First-principles data

formula & space group & case & functional & remark & result \\
\hline
Ge & Fd-3m & Ag on Ge's site at the 90° Shockley partial, Burgers vector 1/6⟨112⟩, line along ⟨110⟩, glide plane (111), core structure: glide set, with the single-period reconstruction, one defect per 16.1 Å of line & r2SCAN meta-GGA & - & nearest-neighbor distance of Ag in bulk, q = -1 2.46 Å; Löwdin atomic charge on Ag in the bulk (q = -1) 0.73 e \\
vitreous Zr₂Al₂O₇ & - & one N2 molecule, at one cell's bottleneck, in a ring of 3 Al, 2 Zr and 5 O atoms, centred 0.52 Å from the nearest atom of the undisturbed glass, closest contact N to O 2.16 Å & r2SCAN+rVV10 & not checked against measurements; a learned potential made the glass; bonds of the glass change; for the intact gas, which may also react with the glass & overall permeation barrier along the optimal minimum-energy path (MEP) through the glass, referenced to the isolated gas species 4.21 eV; Ea for diffusion (highest transition state on the easiest route through the glass vs. the most stable site) 3.33 eV; ΔZPE (permeation barrier) 0.07 eV \\
Co(CO)₃(NO) adsorbate on a bare m-ZrO₂(-111) slab & - & intact molecule, surface coverage 0.75 nm^-2 & r2SCAN+rVV10 & - & net QTAIM charge of the adsorbate -0.17 e; vacuum-level change caused by the adsorbate 0.51 eV \\
vitreous Al₂SiO₅ & - & reaction Si-O + H2 → Si-H + H-O of one molecule with one Si-O bond, transition state, 1.62 Å bond chosen as representative, attacked SiO_5 site, leaving O bound to 1 Si and 2 Al at 93° and 132° to the reacting bond & r2SCAN+rVV10 & a learned potential made the glass; other bonds change too; the attacked bond doesn't fully break & internuclear distance r between the attacked silicon and the leaving oxygen 1.74 Å; interatomic distance from the attacked Si center to the attacking H of the reacting molecule 2.49 Å; interatomic distance between the reacting molecule's attacking H and the migrating H 1.30 Å; leaving O–transferred H separation 1.04 Å \\